## reaction Ru(cyclo[C(CH2CH2)CHCHCHCH])(EtCp)* → Ru(EtCp)* + cyclo[C(CH2CH2)CHCHCHCH]* on Ru(10-11)
rev-vdW-DF2 results
stretched Ru-C bond length in the TS geometry (bond breaking): 2.52 Å
ν‡ (magnitude of the imaginary frequency, fixed slab): 206 cm-1
net QTAIM charge on the adsorbate in the transition state: -0.45 e
zero-point energy correction to the forward activation energy: 0.01 eV

## an extra Ge atom in amorphous Ti37Al27C36, relaxed from the largest voids, mean over sites
RPBE on r2SCAN geometries results
remark: not checked against measurements; a learned potential made the glass
dissolution energy relative to bulk Ge: 0.52 eV

## cleavage of the Zr–O bond of the zirconium silicate cluster model Zr(OH)<sub>3</sub>-OSi(OH)<sub>3</sub> by OH⁻ in water, hydrolytic pathway, 1 M etchant, 3 added explicit waters
LC-ωPBE-D3(BJ)/SMD//B3LYP-D4 results
remark: this method missed its lab check; the metal has fewer neighbors than in many solids, so may react far more easily than its film; the metal may hold too few waters; ωB97M-V's barriers on metals are below measured ones; forms with a further bridge, which can be much lower, were left out
free energy of activation ΔG<sub>act</sub> (25 °C, max. rise from reactants or any prior minimum): 46.7 kJ/mol
log10(k<sub>Eyring</sub>/s⁻¹) per bond at 25 °C with 1 mol/L etchant: 4.6

## amorphous In-Ga-Zn-O (In:Ga:Zn = 10:1:1), Ga atom (bonded to 4 O; 3.03 Å from the defect) at interstitial H (charge -1; as H on metal; nearest metals In at 1.9 Å, In at 2.0 Å, Ga at 2.8 Å, Ga at 3.0 Å and In at 3.1 Å)
r²SCAN results
remark: such values missed their lab check; a learned potential made the glass; usually not the lowest form at this charge
⁷¹Ga NMR quadrupolar coupling parameter C_Q: 8.6 MHz
electric-field-gradient (EFG) asymmetry η: 0.65